Computed values

When the gas-phase dissociation Ru(cod)(CO)3 → Ru(CO)3 + cod (cod: 1,5-cyclooctadiene) is calculated with ωB97M-V//ωB97X-D3(BJ) (remark: not checked against measurements), the bond dissociation energy at 0 K is 2.50 eV.
We ran r²SCAN-D4//ωB97X-D3(BJ) on the gas-phase dissociation HfCl4(OMe2) → HfCl3(OMe2) + Cl (remark: not checked against measurements) and found that its bond dissociation energy at 0 K is 5.11 eV.
When SiH$_{3}$F → SiH$_{2}$F + H (gas phase) is calculated with CCSD(T)//ωB97X-D3(BJ) (remark: not checked against measurements), the bond dissociation energy at 0 K is 4.01 eV.
When the gas-phase dissociation InMe3(NH3) → InMe2(NH3) + CH3 is calculated with ωB97M-V//ωB97X-D3(BJ) (remark: not checked against measurements), the bond dissociation energy at 0 K is 2.86 eV.